Calculated properties

* surface step MoO₂Br₂* + H* → MoO₂Br* + HBr* on the (110) face of molybdenum: harmonic transition-state theory on rev-vdW-DF2 (remark: this method missed its lab check on barriers; only an estimate, as no saddle converged) 200 °C forward rate constant per site at unit coverages, log10(k/s⁻¹) -11.1, 300 °C forward rate constant per site at unit coverages, log10(k/s⁻¹) -6.6, 400 °C forward rate constant per site at unit coverages, log10(k/s⁻¹) -3.4
* *HCOOH → *COOH + *H on CO*-precovered Rh(111), 6.0 CO* nm⁻², 1.01 nm² cell: harmonic transition-state theory on rev-vdW-DF2 (remark: this method missed its lab check on clean surfaces' barriers) log10(k1/s⁻¹), forward step, T = 200 °C 7.0, log10(k1/s⁻¹), forward step, T = 300 °C 7.8, log10(k1/s⁻¹), forward step, T = 400 °C 8.3, lg(k_rev/s⁻¹) at 300 °C, site-normalised, unit coverages 4.6
* NiCl₂(ads) → NiCl(ads) + Cl(ads) on NiAl(110) with mixed Al/Ni termination: harmonic transition-state theory on rev-vdW-DF2 (remark: this method missed its lab check on barriers) log10(k1/s⁻¹), forward step, T = 200 °C 9.8, log10(k1/s⁻¹), forward step, T = 300 °C 10.2, log10(k1/s⁻¹), forward step, T = 400 °C 10.5, lg(k_rev/s⁻¹) at 300 °C, site-normalised, unit coverages 11.5, log₁₀ of the surface reaction probability per collision from the gas phase at 300 °C 0.0
* the reaction CHNH* → HCN* + H* on Ru(0001): harmonic transition-state theory on optB88-vdW//rev-vdW-DF2 (remark: the same calculation in rev-vdW-DF2 missed its lab check on barriers) log10(k1/s⁻¹), forward step, T = 200 °C 1.4, log10(k1/s⁻¹), forward step, T = 300 °C 3.5, log10(k1/s⁻¹), forward step, T = 400 °C 5.0, lg(k_rev/s⁻¹) at 300 °C, site-normalised, unit coverages 2.1
* reaction of adsorbed TaNBr₄ with adsorbed H to form adsorbed TaNBr₃ and HBr on the N-terminated (101̄1) surface of ε-TaN: harmonic transition-state theory on optB88-vdW//rev-vdW-DF2 (remark: the same calculation in rev-vdW-DF2 missed its lab check on barriers; close to its periodic image, so may depend on the cell's size; the barrier may be far too high, as the path may not begin at the reactant's lowest pose; only an estimate, as no saddle converged) 200 °C forward rate constant per site at unit coverages, log10(k/s⁻¹) -23.2, 300 °C forward rate constant per site at unit coverages, log10(k/s⁻¹) -16.9, 400 °C forward rate constant per site at unit coverages, log10(k/s⁻¹) -12.4, lg(k_rev/s⁻¹) at 300 °C, site-normalised, unit coverages -5.2
* surface decomposition of NH₂* to NH* + H* on the Si termination of tetragonal-phase MoSi₂(112): harmonic transition-state theory on optB88-vdW//rev-vdW-DF2 (remark: the same calculation in rev-vdW-DF2 missed its lab check on barriers) log10(k1/s⁻¹), forward step, T = 200 °C -4.6, log10(k1/s⁻¹), forward step, T = 300 °C -1.7, log10(k1/s⁻¹), forward step, T = 400 °C 0.3, lg(k_rev/s⁻¹) at 300 °C, site-normalised, unit coverages -2.6
* the reaction C2H5* → CH3CH* + H* on Si-terminated TaSi2(10-12): harmonic transition-state theory on rev-vdW-DF2 (remark: this method missed its lab check on barriers) log10(k1/s⁻¹), forward step, T = 200 °C 6.3, log10(k1/s⁻¹), forward step, T = 300 °C 7.5, log10(k1/s⁻¹), forward step, T = 400 °C 8.3, lg(k_rev/s⁻¹) at 300 °C, site-normalised, unit coverages 8.5
* Me-amd* + SiCl₃* formation from SiCl₃N(C(CH₃)(NCH₃))(CH₃)* on (111)-oriented, Si-terminated CoSi₂, Me-amd: N,N'-dimethylacetamidinate: harmonic transition-state theory on RPBE//rev-vdW-DF2 (remark: a lower, chelated state may have been missed; only an estimate, as no saddle converged; the reactant is unbound in this method, so this means little) log10(k1/s⁻¹), forward step, T = 200 °C 9.3, log10(k1/s⁻¹), forward step, T = 300 °C 10.4, log10(k1/s⁻¹), forward step, T = 400 °C 11.1
* elementary step CH₃NH₂* + * → CH₃NH* + H* on θ-CuAl₂(001) with Al termination: harmonic transition-state theory on rev-vdW-DF2 (remark: this method missed its lab check on barriers) log10(k1/s⁻¹), forward step, T = 200 °C 5.8, log10(k1/s⁻¹), forward step, T = 300 °C 7.1, log10(k1/s⁻¹), forward step, T = 400 °C 8.0, lg(k_rev/s⁻¹) at 300 °C, site-normalised, unit coverages 3.7, log₁₀ of the surface reaction probability per collision from the gas phase at 300 °C -0.4
* reaction dmap* + NH3* → Hdmap* + NH2* on Cu(111), Hdmap: 1-dimethylamino-2-propanol, dmap: 1-dimethylamino-2-propoxide: harmonic transition-state theory on r2SCAN+rVV10//rev-vdW-DF2 (remark: the same calculation in rev-vdW-DF2 missed its lab check on barriers) 200 °C forward rate constant per site at unit coverages, log10(k/s⁻¹) 1.8, 300 °C forward rate constant per site at unit coverages, log10(k/s⁻¹) 3.6, 400 °C forward rate constant per site at unit coverages, log10(k/s⁻¹) 4.8, lg(k_rev/s⁻¹) at 300 °C, site-normalised, unit coverages 12.0
* the reaction Ir(EtCp)(chd)* → Ir(cyclo[CH2CHCHCHCHCH])(EtCp)* + H* on Ir(211), chd: 1,3-cyclohexadiene: harmonic transition-state theory on r2SCAN+rVV10//rev-vdW-DF2 (remark: the same calculation in rev-vdW-DF2 missed its lab check on barriers; DFT didn't follow the whole path) log10(k1/s⁻¹), forward step, T = 200 °C 11.1, log10(k1/s⁻¹), forward step, T = 300 °C 11.4, log10(k1/s⁻¹), forward step, T = 400 °C 11.6, lg(k_rev/s⁻¹) at 300 °C, site-normalised, unit coverages -2.3, log₁₀ of the surface reaction probability per collision from the gas phase at 300 °C 0.0
* HN(CH₃)₂* ⟶ N(CH₃)₂* + H* at the Si-terminated (011) facet of PtSi (lattice constants b < a < c): harmonic transition-state theory on rev-vdW-DF2 (remark: this method missed its lab check on barriers) log10(k1/s⁻¹), forward step, T = 200 °C 5.3, log10(k1/s⁻¹), forward step, T = 300 °C 6.7, log10(k1/s⁻¹), forward step, T = 400 °C 7.7, lg(k_rev/s⁻¹) at 300 °C, site-normalised, unit coverages 1.2, log₁₀ of the surface reaction probability per collision from the gas phase at 300 °C 0.0
* reaction Me-amd* → CH3NC(CH3)NCH2* + H* on Al/Co-terminated CoAl(110), Me-amd: N,N'-dimethylacetamidinate: harmonic transition-state theory on optB88-vdW//rev-vdW-DF2 (remark: the same calculation in rev-vdW-DF2 missed its lab check on barriers; the program warned about an electronic state) log10(k1/s⁻¹), forward step, T = 200 °C 7.9, log10(k1/s⁻¹), forward step, T = 300 °C 8.6, log10(k1/s⁻¹), forward step, T = 400 °C 9.0, lg(k_rev/s⁻¹) at 300 °C, site-normalised, unit coverages 5.4
* the reaction CH* → C* + H* on Ni/Si-terminated NiSi(010) (axes b < a < c): harmonic transition-state theory on optB88-vdW//rev-vdW-DF2 (remark: the same calculation in rev-vdW-DF2 missed its lab check on barriers) log10(k1/s⁻¹), forward step, T = 200 °C 3.1, log10(k1/s⁻¹), forward step, T = 300 °C 4.9, log10(k1/s⁻¹), forward step, T = 400 °C 6.1, lg(k_rev/s⁻¹) at 300 °C, site-normalised, unit coverages 8.5
* the reaction Ti(CH3)(NH2)Cl3* → Ti(CH3)(NH)Cl3* + H* on N/Ti-terminated TiN(100): harmonic transition-state theory on RPBE//rev-vdW-DF2 log10(k1/s⁻¹), forward step, T = 200 °C -0.8, log10(k1/s⁻¹), forward step, T = 300 °C 1.6, log10(k1/s⁻¹), forward step, T = 400 °C 3.3, lg(k_rev/s⁻¹) at 300 °C, site-normalised, unit coverages 6.9
* HCO* dissociation to CO* + H* on the (110) face of the γ phase of TiAl, Al-terminated: harmonic transition-state theory on r2SCAN+rVV10//rev-vdW-DF2 (remark: the same calculation in rev-vdW-DF2 missed its lab check on barriers; the slab's lower magnetic state isn't used) log10(k1/s⁻¹), forward step, T = 200 °C 8.9, log10(k1/s⁻¹), forward step, T = 300 °C 9.7, log10(k1/s⁻¹), forward step, T = 400 °C 10.3, lg(k_rev/s⁻¹) at 300 °C, site-normalised, unit coverages 6.4
* the reaction CHC* → CH* + C* on Mo/N-terminated β-Mo2N(001): harmonic transition-state theory on rev-vdW-DF2 (remark: this method missed its lab check on barriers; the saddle has no imaginary mode on a rigid slab; a much lower path may exist) log10(k1/s⁻¹), forward step, T = 200 °C -4.5, log10(k1/s⁻¹), forward step, T = 300 °C -1.5, log10(k1/s⁻¹), forward step, T = 400 °C 0.6, lg(k_rev/s⁻¹) at 300 °C, site-normalised, unit coverages -11.8
* surface reaction Al(N(CH₃)₂)I(ads) → Al(N(CH₃)₂)(ads) + I(ads) on Al₃Sc(111) with Al/Sc termination: harmonic transition-state theory on r2SCAN+rVV10//rev-vdW-DF2 (remark: the same calculation in rev-vdW-DF2 missed its lab check on barriers) log10(k1/s⁻¹), forward step, T = 200 °C 10.7, log10(k1/s⁻¹), forward step, T = 300 °C 11.3, log10(k1/s⁻¹), forward step, T = 400 °C 11.7, lg(k_rev/s⁻¹) at 300 °C, site-normalised, unit coverages 10.1
* bond scission of adsorbed W(CH₃)₆ that gives W(CH₂)(CH₃)₅* and H* on tungsten (110): harmonic transition-state theory on r2SCAN+rVV10//rev-vdW-DF2 (remark: the same calculation in rev-vdW-DF2 missed its lab check on barriers; a reactant or product has no intact minimum) log10(k1/s⁻¹), forward step, T = 200 °C 9.1, log10(k1/s⁻¹), forward step, T = 300 °C 9.7, log10(k1/s⁻¹), forward step, T = 400 °C 10.1, log₁₀ of the surface reaction probability per collision from the gas phase at 300 °C 0.0
* reaction C2H2* → 2 CH* on Si-terminated C54-TiSi2(111): harmonic transition-state theory on rev-vdW-DF2 (remark: this method missed its lab check on barriers) log10(k1/s⁻¹), forward step, T = 200 °C 1.1, log10(k1/s⁻¹), forward step, T = 300 °C 3.2, log10(k1/s⁻¹), forward step, T = 400 °C 4.7, lg(k_rev/s⁻¹) at 300 °C, site-normalised, unit coverages 3.7, log₁₀ of the surface reaction probability per collision from the gas phase at 300 °C 0.0
* surface reaction CH₃CH₂CH₃* → CH₃CH₂CH₂* + H* on the Ni-terminated δ-Ni₂Si(100) surface (axes b < a < c): harmonic transition-state theory on rev-vdW-DF2 (remark: this method missed its lab check on barriers) log10(k1/s⁻¹), forward step, T = 200 °C 5.1, log10(k1/s⁻¹), forward step, T = 300 °C 6.5, log10(k1/s⁻¹), forward step, T = 400 °C 7.4, lg(k_rev/s⁻¹) at 300 °C, site-normalised, unit coverages 9.5, log₁₀ of the surface reaction probability per collision from the gas phase at 300 °C -4.9
* CH₂NH₂* dissociation to CHNH₂* + H* over the Ru/Si-terminated CsCl-type RuSi(110) slab: harmonic transition-state theory on RPBE//rev-vdW-DF2 log10(k1/s⁻¹), forward step, T = 200 °C 4.1, log10(k1/s⁻¹), forward step, T = 300 °C 5.6, log10(k1/s⁻¹), forward step, T = 400 °C 6.6, lg(k_rev/s⁻¹) at 300 °C, site-normalised, unit coverages 5.4
* WCl₅* + SiCl₃* → WCl₄* + SiCl₄* on tetragonal WSi₂(112) (Si termination): harmonic transition-state theory on optB88-vdW//rev-vdW-DF2 (remark: the same calculation in rev-vdW-DF2 missed its lab check on barriers; the saddle is mainly another motion than the bond's breaking; a reactant or product has no intact minimum; further bonds break past the saddle) 200 °C forward rate constant per site at unit coverages, log10(k/s⁻¹) -2.5, 300 °C forward rate constant per site at unit coverages, log10(k/s⁻¹) -0.1, 400 °C forward rate constant per site at unit coverages, log10(k/s⁻¹) 1.5
* Mo adatom formation via Mo(N(CH₃)₂)* → Mo* + N(CH₃)₂* on the Si-terminated (110) face of Mo₃Si: harmonic transition-state theory on RPBE//rev-vdW-DF2 log10(k1/s⁻¹), forward step, T = 200 °C 6.3, log10(k1/s⁻¹), forward step, T = 300 °C 7.5, log10(k1/s⁻¹), forward step, T = 400 °C 8.4, lg(k_rev/s⁻¹) at 300 °C, site-normalised, unit coverages 12.1